Cu2As (P4/nmm), neutral N interstitial, 24-atom cell by r²SCAN+rVV10 => density of states within about 0.4 eV of the Fermi level 0.309 states/eV per atom
Ga₃AlN₂P₂ (P3m1, no. 156), N-site Ge (Ge_N) (next to 1 Al and 3 Ga), 1 in 8 by PBEsol => density of states within about 0.4 eV of the Fermi level 0.144 states/eV per atom
VW2N3 (Amm2) by r2SCAN => density of states within about 0.4 eV of the Fermi level 0.481 states/eV per atom
B1 CdO by LDA => density of states within about 0.4 eV of the Fermi level 0.050 states/eV per atom
fcc Pd, neutral native Pd interstitial (Pdᵢ), 27-atom cell by PBE (remark: doubtful) => density of states within about 0.4 eV of the Fermi level 1.554 states/eV per atom
NaLiPt₄ (F4̄3m, no. 216), neutral Pt on the Li site (Pt_Li), 24-atom cell by PBEsol => density of states within about 0.4 eV of the Fermi level 0.565 states/eV per atom
HfZrCrN₃ (P3m1, no. 156), neutral vacant N site (Va_N) (next to 3 Cr and 3 Hf), 36-atom cell by r2SCAN => density of states within about 0.4 eV of the Fermi level 0.284 states/eV per atom, spin polarisation near the Fermi level -7.49 %, net spin moment of the cell 0.759 μB, largest spin moment on one atom 2.133 μB
Ti₃Se₄ (P6₃/m, no. 176) by PBE => density of states within about 0.4 eV of the Fermi level 0.632 states/eV per atom
Zr3NbN4 (Cmmm), neutral N vacancy (next to 1 Nb and 5 Zr), 32-atom cell by PBEsol => density of states within about 0.4 eV of the Fermi level 0.356 states/eV per atom
Pt₆GaSn (P4/mmm, no. 123), Sn-site Sb (Sb_Sn), 1 in 4 by optB88-vdW (remark: doubtful) => density of states within about 0.4 eV of the Fermi level 0.424 states/eV per atom
Ta₃NbC₄ (P4/mmm, no. 123), neutral vacant Ta site (Va_Ta) (site 2 of 2), 32-atom cell by LDA => density of states within about 0.4 eV of the Fermi level 0.316 states/eV per atom
TaNb₂C₃ (I4/mmm, no. 139), neutral vacant C site (Va_C) (next to 2 Nb and 4 Ta), 30-atom cell by PBEsol => density of states within about 0.4 eV of the Fermi level 0.381 states/eV per atom